DFT results

* a 6-atom Cu cluster on Si(111), with one CH3 on each top Si atom, lowest form found, unreacted with the surface: rev-vdW-DF2 (remark: the same calculation in r2SCAN+rVV10 missed its lab check; an atom lies within the surface; includes the cost of raising sunken adatoms to the surface) island binding energy per atom with respect to well-separated adatoms (> 0 if bound) 0.24 eV
* gaseous Zn(NHMe), name: (methylamido)zinc: ωB97X-D3(BJ) distance between Zn and N 1.872 angstrom
* isolated neutral N–Pd diatomic system, energy: CM frame, scattering: classical, potential: repulsive part, state: lowest found: scalar-relativistic r2SCAN (remark: not checked against measurements) elastic momentum-transfer cross section Q_m at 100 eV 2.46 Å², elastic momentum-transfer cross section Q_m at 300 eV 1.51 Å², elastic momentum-transfer cross section Q_m at 1000 eV 0.771 Å², elastic momentum-transfer cross section Q_m at 3000 eV 0.345 Å²
* Zr2PdSb3 (P-4m2), r2SCAN structure: r2SCAN + Boltzmann transport with a constant mean free path (remark: this method missed its lab check; a component's sign depends on the scattering that is assumed; the bands' parts of the mean Hall coefficient nearly cancel, so unequal scattering could change even its sign; so anisotropic that a polycrystal's value can lie far from the mean) ordinary R_H (B ∥ a, B → 0, 295 K) 3.82 ×10⁻¹⁰ m³/C, normal Hall coefficient at 295 K in a weak magnetic field parallel to c (negative for n-type conduction) 1.22 ×10⁻¹⁰ m³/C, ordinary ⟨R_H⟩ (295 K, B → 0, orientation average) 2.95 ×10⁻¹⁰ m³/C
* O-vacancy defect near the interface between Al2O3 and Al0.25Ga0.75N(0001), interface 2 between Al0.25Ga0.75N (N face, (000-1)) and amorphous Al2O3, 1.1 Å into the Al2O3, 3 Al nearest neighbours: TASK (remark: one site in one model; the defect moves or rebonds away from this site; not converged with the cell's size; the same calculation in HSE06 missed its lab check) effective electron correlation energy, U_eff, of the defect in charge state -1 0.42 eV
* O/RuAl(110) with 23.9 O atoms nm⁻² adsorbed on the originally clean surface, 1.00 nm² surface cell: r2SCAN+rVV10 (remark: a rebuilt layer, which a real surface needn't reach; r2SCAN+rVV10's magnetism here may be an artefact) ⟨q_Bader⟩ before modification, lifted surface Al bonded to 5 added O 2.16 e, mean Bader charge of lifted surface Al bonded to 5 O from the added atoms, after modification 2.59 e
* InGaZnO4 (P2/m), Zn on Ga's site, with its cations ordered, net spin 2 μB at charge +1 and 1 μB at charge 0, in a metastable form at charge +1: DD-r2SCAN (remark: such values missed their lab check) E_em for electron capture at q = +1 (vertical, if radiative) 2.25 eV, Franck-Condon photoionization energy for hole release from charge +1 1.84 eV
* splitting of the Si–O linkage of Si(NH2)(OH)2-OSiH3 (a molecular model of silicon oxynitride) by HF acting with the H3O⁺ cation in aqueous media, associative mechanism, not the lowest pathway located, 3 additional explicit waters, preformed etchant complex at 1 mol/L: r2SCAN-D4/SMD//B3LYP-D4 (remark: this method missed its lab check) largest free energy barrier at 25 °C measured from the reactants or any preceding minimum 57.0 kJ/mol